Task: estimate the HSE06 result for Co2Rh2Y4BC in I4/mmm, No. 139 (uniaxial strain ∥ [001]: -1%).
Answer: net magnetic moment 0.25 μB/atom

Task: estimate the optB88-vdW result for Cu2W3Ta in Cmmm, No. 65.
Answer: density of states within about 0.2 eV of the Fermi level 0.679 states/eV per atom

Q: What does PBEsol give for SiSb4Se7 in P-3m1 (remark: doubtful: it includes the strain energy of another functional's geometry)?
A: The formation energy is -0.21 eV/atom.

Q: What does PET-OMat-S (machine-learned potential) give for Co3MnHf2 in R-3m, No. 166 ((0001) biaxial strain, ε∥ = -1.5%, ε⊥ = 0)?
A: The energy relative to the unstrained cell is 7.781 meV/atom and the mean in-plane stress, positive in tension is -6.333 GPa.

Q: What does PBEsol give for Ag4Y3LaO4 in I4mm, No. 107 (under biaxial strain of +2% in the (100) plane)?
A: The density of states within about 0.4 eV of the Fermi level is 0.240 states/eV per atom, the energy relative to the unstrained cell is 7.001 meV/atom and the mean in-plane stress, positive in tension is 3.068 GPa.

Task: estimate the PBEsol result for MoNb5 in P4/mmm, No. 123.
Answer: volume 17.1 Å³/atom

Task: estimate the DD-RSH-CAM result for HfK2Cs2Se4 in C222, No. 21.
Answer: calculated smallest direct gap 4.575 eV

Q: What does LDA give for PdYMg in P6_3/mmc, No. 194?
A: The density of states within about 0.2 eV of the Fermi level is 0.740 states/eV per atom.

Q: What does PBEsol give for Ni5Co2Sn in I4/mmm (at 5 GPa)?
A: The lattice constant a is 3.552 Å, the lattice constant c is 14.18 Å, the density is 9.841 g/cm³, the mean distance to the nearest neighbour is 2.434 Å, the shortest distance from Sn to its first shell of neighbours is 2.512 Å and the longest distance from Sn to its first shell of neighbours is 2.604 Å.

Task: estimate the SCAN+rVV10 result for Sn2Ag6Ca in P4/mmm, No. 123.
Answer: volume 20.9 Å³/atom

Task: estimate the HSE06 result for hafnium dioxide in Pbcn, No. 60 (remark: doubtful).
Answer: hole mass (harmonic mean over directions) 3.276 m_e

Task: estimate the r2SCAN result for AlPd3Ag5 in Imm2, No. 44 (under biaxial strain of +2.4% in the (010) plane).
Answer: lattice constant a 3.973 Å, lattice constant b 8.523 Å, lattice constant c 8.750 Å, density 9.927 g/cm³, mean distance to the nearest neighbour 2.751 Å and shortest distance from Al to its first shell of neighbours 2.674 Å